GaAl3AsSb3 (Amm2), at 4 GPa by HSE06 -> lowest zone-center optical phonon frequency (negative if imaginary) 44.39 cm⁻¹
CaIr2Ge2 (calcium iridium germanide) (Fmmm) by PET-OMAD-S (machine-learned potential) -> average volume per atom 17.6 Å³/atom
Y2GaSb4 (yttrium gallium antimonide) (P-4m2) by optPBE-vdW -> density of states within about 0.2 eV of the Fermi energy 0.423 states/eV per atom
ScGaAl2N4 (scandium gallium aluminum nitride) (Cmmm), +0.75% uniaxial strain along [100] by HSE06 (remark: without LO-TO splitting) -> highest phonon wavenumber at q = 0 (without LO–TO splitting) 770 cm⁻¹
Mo-Ni-Ga compound MoNi2Ga (P4/mmm) by r2SCAN -> formation energy -0.17 eV atom⁻¹
Cs2CoS2F (P-3m1) by HSE06 -> bulk modulus K 53 GPa
In5GaN5As (P3m1) by MACE-MPA-0 (machine-learned potential) -> average volume per atom 17.1 Å³/atom
Ru-Pt-Ag-Al compound RuPt2AgAl2 (P-4m2) by HSE06 -> elastic constant C33 173.9 GPa, elastic constant C44 43.43 GPa, Poisson's ratio ν_H in the Hill approximation 0.424, longitudinal acoustic velocity (polycrystalline average) 4.234 km s⁻¹, transverse elastic wave velocity in the polycrystal 1.537 km s⁻¹, Debye temperature from elastic constants 200.5 K
CdZn4SSe4 (I-4m2) by GW (G0W0@HSE06) -> calculated band gap E_g 2.64 eV
Mg2Mn2SeTe3 (P-4m2), on the lattice of Mg2Zn2SeTe3 by r2SCANh -> magnetization M 1.25 μB/atom
CsLaCdTe3 (cesium lanthanum cadmium telluride) (Cmcm) by SevenNet-l3i5 (machine-learned potential) -> formation energy -1.19 eV atom⁻¹
ZrNbRuC (P-6m2) by LDA -> average volume per atom 13.9 Å³/atom
SrCaSi (strontium calcium silicide) (F-43m) by OFR2 -> formation energy -0.44 eV atom⁻¹
MgHfSe3 (magnesium hafnium selenide) (R-3) by r2SCAN -> calculated lowest direct band-gap energy E_dir 2.116 eV
Sr4ZrPb3O12 (strontium zirconium lead oxide) (P-1) by r2SCAN -> formation energy -2.35 eV atom⁻¹
HgCd3STe3 (R3m) by r2SCAN+rVV10 -> average volume per atom 32.1 Å³/atom